PBE0-D3(BJ)/SMD//B3LYP-D4 run on aqueous Si-O scission with HF as the etching species (SiF₃-OSi(OH)₃ cluster for SiO₂), 2 additional explicit water molecules, 1 M etchant, associative mechanism (remark: this method missed its lab check) finished: Gibbs energy of the product complex relative to the separated reactants (25 °C) = 16.1 kJ/mol
r2SCAN-D4/SMD//B3LYP-D4 run on the aqueous cleavage of the Si-Si bond of SiH(SiH3)(OH)-SiH3 (a cluster model of silicon) by OH⁻ with N(CH3)4⁺, 3 further explicit waters, etchant at 1 mol/L, its parts already together, associative path (remark: this method missed its lab check) finished: Gibbs energy of the product complex relative to the separated reactants (25 °C) = -100.9 kJ/mol
ωB97M-V/C-PCM//B3LYP-D4 run on the aqueous cleavage of the Si-O bond of Si(OPO(OH)2)(OSiH3)2-OSiH3 (a cluster model of SiO2) by water (helped by H3PO4), 3 further explicit waters, etchant at 1 mol/L, associative path (remark: this method missed its lab check) finished: Gibbs energy of the product complex relative to the separated reactants (25 °C) = 11.5 kJ/mol
ωB97M-V/SMD//B3LYP-D4 run on Si(NH₂)₃-NH₂ + HCl reaction in water (Si–N bond breaking, silicon nitride cluster model), direct mechanism with no adduct intermediate, 3 additional explicit waters, preformed etchant complex at 1 mol/L (remark: this method missed its lab check) finished: Gibbs energy of the product complex relative to the separated reactants (25 °C) = -65.6 kJ/mol
ωB97M-V/C-PCM//B3LYP-D4 run on H₃PO₄-mediated Si-O bond rupture of Si(C(CH₃)₃)(OH)₂-OSiH₃ in aqueous solution, a cluster model of a low-dielectric-constant film or silane monolayer, 3 additional explicit water molecules, 1 M etchant, associative mechanism (remark: this method missed its lab check) finished: Gibbs energy of the product complex relative to the separated reactants (25 °C) = 23.5 kJ/mol
ωB97M-V/SMD//B3LYP-D4 run on breaking by F⁻ in the presence of NH₄⁺, in water, of the Si-Si bond of an edge Si(OH)₂-Si on a ten-atom silicon cage capped with H (a (100)-face cluster model of silicon), 3 additional explicit water molecules, 1 M preassociated etchant, associative pathway (remark: this method missed its lab check) finished: Gibbs energy of the product complex relative to the separated reactants (25 °C) = -65.9 kJ/mol
ωB97M-V/C-PCM//B3LYP-D4 run on SiF₃-SiH₂F + HO₂⁻ reaction in water (Si–Si bond oxidation, silicon cluster model), explicit solvation by 3 extra waters, 1 molar etchant, oxidation in more than one elementary step (remark: this method missed its lab check) finished: Gibbs energy of the product complex relative to the separated reactants (25 °C) = -663.3 kJ/mol
LC-ωPBE-D3(BJ)/SMD//B3LYP-D4 run on the aqueous cleavage of the Al-O bond of Al(OH)2(H2O)-OAl(OH)2(H2O) (a cluster model of Al2O3) by NH3, 3 further explicit waters, etchant at 1 mol/L, a path on which the metal first binds the new group (remark: this method missed its lab check; includes the metal's uptake of water; the metal may hold too few waters; forms with a further bridge, which can be much lower, were left out) finished: Gibbs energy of the product complex relative to the separated reactants (25 °C) = -1.1 kJ/mol
ωB97M-V/C-PCM//B3LYP-D4 run on F⁻-mediated splitting of SiF₃-OSiH₃ (SiO₂ model cluster) at its Si–O bond under aqueous conditions, 2 additional explicit water molecules, 1 M etchant, associative mechanism (remark: this method missed its lab check) finished: Gibbs energy of the product complex relative to the separated reactants (25 °C) = -38.2 kJ/mol
LC-ωPBE-D3(BJ)/SMD//B3LYP-D4 run on the aqueous cleavage of the Al-O bond of Al(OH)F(H2O)-OAl(OH)2(H2O) (a cluster model of Al2O3) by H2O2 (keeping its O-O bond), 3 further explicit waters, etchant at 1 mol/L, a path on which the metal first binds the new group (remark: this method missed its lab check; includes the metal's uptake of water; the metal may hold too few waters; forms with a further bridge, which can be much lower, were left out) finished: Gibbs energy of the product complex relative to the separated reactants (25 °C) = 4.2 kJ/mol
LC-ωPBE-D3(BJ)/SMD//B3LYP-D4 run on wet-etch step in which aqueous NH₂O⁻ breaks the Si-Ge bond of the SiGe cluster model SiH(GeH₃)(OH)-GeH₃, 3 additional explicit water molecules, 1 M etchant, associative mechanism (remark: this method missed its lab check) finished: Gibbs energy of the product complex relative to the separated reactants (25 °C) = -81.9 kJ/mol
r2SCAN-D4/SMD//B3LYP-D4 run on oxalic acid etching of the Zn-O bond of the Zn(OH)(H₂O)₂-OIn(OH)₂(H₂O) cluster (model of an In, Ga, Zn or Sn oxide, e.g. IGZO or ITO) in water, 3 additional explicit waters, etchant concentration 1 mol/L, via initial coordination of the entering group to the metal (remark: this method missed its lab check; includes the metal's uptake of water; the metal may hold too few waters; forms with a further bridge, which can be much lower, were left out) finished: Gibbs energy of the product complex relative to the separated reactants (25 °C) = -98.8 kJ/mol
LC-ωPBE-D3(BJ)/SMD//B3LYP-D4 run on oxalic acid cleavage of the Al-O bond in Al(OH)₂(H₂O)-OAl(OH)₂(H₂O), a cluster model of Al₂O₃, in aqueous solution, 3 additional explicit waters, etchant concentration 1 mol/L, via initial coordination of the entering group to the metal (remark: this method missed its lab check; includes the metal's uptake of water; the metal may hold too few waters; forms with a further bridge, which can be much lower, were left out) finished: Gibbs energy of the product complex relative to the separated reactants (25 °C) = -92.7 kJ/mol
ωB97M-V/C-PCM//B3LYP-D4 run on the aqueous cleavage of the In-P bond of In(OH)2(H2O)-PH2 (a cluster model of InP) by HF, 2 further explicit waters, etchant at 1 mol/L, a path on which the metal first binds the new group (remark: this method missed its lab check; includes the metal's uptake of water; the metal may hold too few waters) finished: Gibbs energy of the product complex relative to the separated reactants (25 °C) = -3.3 kJ/mol
ωB97M-V/C-PCM//B3LYP-D4 run on aqueous cleavage of the In-O bond of In(OH)₂(H₂O)-OGa(OH)₂(H₂O) (a cluster model of an oxide of In, Ga, Zn or Sn, such as IGZO or ITO) by HF, 3 additional explicit waters, etchant concentration 1 mol/L, via initial coordination of the entering group to the metal (remark: this method missed its lab check; includes the metal's uptake of water; the metal may hold too few waters; forms with a further bridge, which can be much lower, were left out) finished: Gibbs energy of the product complex relative to the separated reactants (25 °C) = -81.5 kJ/mol
ωB97M-V/C-PCM//B3LYP-D4 run on reaction of H₃O⁺(aq) with the GaP model cluster Ga(OH)₂(H₂O)-PH₂ that hydrolyzes the Ga–P bond, hydrolysis route, +1 explicit H2O, 1 M etchant (remark: this method missed its lab check; includes the metal's uptake of water; the metal may hold too few waters; with so few waters the separated reactants lie too high, so the etchant seems too reactive) finished: Gibbs energy of the product complex relative to the separated reactants (25 °C) = -26.0 kJ/mol